Calculations on Mg-doped wurtzite BeO with Mg on 25% of cation sites (stress-free, one quasi-random Be36Mg12O48 cell, uniform polarization reversal through the layered hexagonal structure) with r2SCAN+rVV10 yield a ferroelectric polarization P_s along c, half of the total reversal 2P_s of 105.4 μC/cm², a mean distance moved by the anions relative to the cations of 1.041 Å and a Z* of an anion averaged over its travel of -1.99 e.

With DFT-r2SCAN, we obtain for Pca2₁ Hf0.5Zr0.5O2 ((011) film at -2% biaxial strain, one quasi-random Hf16Zr16O64 cell, uniform polarization reversal through the tetragonal structure) (remark: not checked against measurements) a ferroelectric polarization P_s along c, half of the total reversal 2P_s of 56.4 μC/cm².

With DFT (LDA), we obtain for cation-deficient wurtzite Zn0.67Mg0.33O with 4.17% of cation sites vacant to compensate Sc on 8.33% of cation sites (stress-free, one quasi-random Zn26Mg16Sc4O48 cell, uniform polarization reversal through the layered hexagonal structure) a ferroelectric polarization P_s along c, half of the total reversal 2P_s of 65.4 μC/cm².